Computed values

- CuIr4Ta10 (P4_2/mnm, no. 136): r2SCAN mass density 17.80 g/cm3, E_coh 7.96 eV atom⁻¹, density of states at the Fermi level 0.562 per eV per atom
- GaCrGeS5 (P3m1): r²SCAN+rVV10 mass density 3.96 g/cm3, decomposition energy (negative if stable) 183 meV/atom, E_coh 3.84 eV atom⁻¹, density of states at the Fermi level 0.38 per eV per atom
- IrNiMnScY (Pnma, no. 62): r2SCAN mass density 8.06 g/cm3, decomposition energy (negative if stable) 32 meV/atom, E_coh 5.22 eV atom⁻¹, density of states at the Fermi level 0.47 per eV per atom
- BiNiLa (P6_3/mmc, no. 194): r2SCAN mass density 8.99 g/cm3, E_coh 4.32 eV atom⁻¹, density of states at the Fermi level 0.295 per eV per atom
- copper metasilicate (CuSiO3) (P2_1/c, no. 14): r²SCAN+U mass density 4.17 g/cm3, decomposition energy (negative if stable) 45 meV/atom
- rhodium vanadate (RhVO4) (Pnc2, no. 30): r2SCAN mass density 6.01 g/cm3, E_coh 5.42 eV atom⁻¹
- ScPtO4 (I4_1md, no. 109): r2SCAN mass density 7.31 g/cm3, E_coh 5.35 eV atom⁻¹, density of states at the Fermi level 0.148 per eV per atom
- B2SeS2 (C2, no. 5): r²SCAN+rVV10 mass density 3.02 g/cm3, decomposition energy (negative if stable) 35 meV/atom, E_coh 4.65 eV atom⁻¹
- Bi2InCdRb (Cmme, no. 67): r2SCAN mass density 6.78 g/cm3, decomposition energy (negative if stable) -7 meV/atom, E_coh 2.06 eV atom⁻¹, density of states at the Fermi level 0.27 per eV per atom
- VPd2LaO6 (P-1, no. 2): r2SCAN mass density 5.75 g/cm3, decomposition energy (negative if stable) 119 meV/atom, E_coh 5.47 eV atom⁻¹
- AuZn2SbO6 (Pbam, no. 55): r²SCAN+rVV10 mass density 7.76 g/cm3, decomposition energy (negative if stable) 43 meV/atom, E_coh 3.98 eV atom⁻¹
- MgIn2Sn2Sb2 (R-3m): r2SCAN mass density 5.50 g/cm3, decomposition energy (negative if stable) 73 meV/atom, E_coh 2.72 eV atom⁻¹, density of states at the Fermi level 0.15 per eV per atom
- MoCrSc2N5 (P2_1/m, no. 11): r2SCAN mass density 4.92 g/cm3, decomposition energy (negative if stable) 87 meV/atom, E_coh 5.80 eV atom⁻¹, density of states at the Fermi level 0.07 per eV per atom
- CoMgO2 (P3m1, no. 156): r²SCAN+U mass density 4.03 g/cm3, decomposition energy (negative if stable) 61 meV/atom
- SnCr5 (C2/m, no. 12): r2SCAN mass density 6.92 g/cm3, decomposition energy (negative if stable) 113 meV/atom, E_coh 3.34 eV atom⁻¹, density of states at the Fermi level 0.68 per eV per atom
- NiMg2P2 (Pnma, no. 62): r²SCAN+rVV10 mass density 3.63 g/cm3, decomposition energy (negative if stable) 226 meV/atom, E_coh 3.62 eV atom⁻¹, density of states at the Fermi level 0.35 per eV per atom
- W4YB (Cmcm, no. 63): r2SCAN mass density 14.03 g/cm3, decomposition energy (negative if stable) 183 meV/atom, E_coh 7.02 eV atom⁻¹, density of states at the Fermi level 0.60 per eV per atom
- monoclinic Cr3Te4: r2SCAN mass density 6.31 g/cm3, decomposition energy (negative if stable) -14 meV/atom, E_coh 3.25 eV atom⁻¹, density of states at the Fermi level 0.32 per eV per atom
- inverse spinel copper cobaltite (Imma, no. 74): r²SCAN+U mass density 5.98 g/cm3, decomposition energy (negative if stable) 46 meV/atom, density of states at the Fermi level 0.01 per eV per atom
- Ga2PdO3 (P-1, no. 2): r2SCAN mass density 7.07 g/cm3, decomposition energy (negative if stable) 86 meV/atom, E_coh 4.70 eV atom⁻¹, density of states at the Fermi level 0.16 per eV per atom
- lithium peroxide (Li2O2) (C2/m, no. 12): r2SCAN mass density 2.17 g/cm3, E_coh 3.71 eV atom⁻¹; vs experiment: Li2O2 (hexagonal, P63/mmc): density 2.36 g/cm³
- MgSc3Si (Cmcm, no. 63): r2SCAN mass density 2.82 g/cm3, decomposition energy (negative if stable) 136 meV/atom, E_coh 4.00 eV atom⁻¹, density of states at the Fermi level 0.67 per eV per atom
- La3Co4Ge4 (I4/mmm): r2SCAN mass density 7.36 g/cm3, decomposition energy (negative if stable) 37 meV/atom, E_coh 4.75 eV atom⁻¹, density of states at the Fermi level 0.51 per eV per atom
- SnIn2MgTe4 (I-42m, no. 121): r²SCAN+rVV10 mass density 5.74 g/cm3, decomposition energy (negative if stable) 146 meV/atom, E_coh 2.95 eV atom⁻¹, density of states at the Fermi level 0.03 per eV per atom
- SrGePN3 (Pna2_1, no. 33): r2SCAN mass density 4.75 g/cm3, decomposition energy (negative if stable) 100 meV/atom, E_coh 4.68 eV atom⁻¹
- HfMnN2 (P2/c, no. 13): r2SCAN mass density 9.46 g/cm3, E_coh 6.08 eV atom⁻¹
- Ni3WP5 (C2/m, no. 12): r²SCAN+rVV10 mass density 6.96 g/cm3, decomposition energy (negative if stable) 136 meV/atom, E_coh 4.90 eV atom⁻¹, density of states at the Fermi level 0.51 per eV per atom
- RuScN (Amm2, no. 38): r2SCAN mass density 7.20 g/cm3, decomposition energy (negative if stable) 236 meV/atom, E_coh 6.25 eV atom⁻¹, density of states at the Fermi level 0.34 per eV per atom
- γ-magnesium orthosilicate: r²SCAN+rVV10 mass density 3.59 g/cm3, decomposition energy (negative if stable) 45 meV/atom, E_coh 5.92 eV atom⁻¹; vs experiment: density 3.559 g/cm³ (γ, ringwoodite, spinel, 298 K)
- Nb10Ge7 (P-31m, no. 162): r2SCAN mass density 8.39 g/cm3, E_coh 5.90 eV atom⁻¹, density of states at the Fermi level 0.571 per eV per atom
- Ti2SiN4 (Fd-3m): r2SCAN mass density 4.30 g/cm3, E_coh 6.14 eV atom⁻¹, density of states at the Fermi level 0.053 per eV per atom
- MoGaTe2 (Pnnm, no. 58): r²SCAN+rVV10 mass density 6.69 g/cm3, decomposition energy (negative if stable) 31 meV/atom, E_coh 3.82 eV atom⁻¹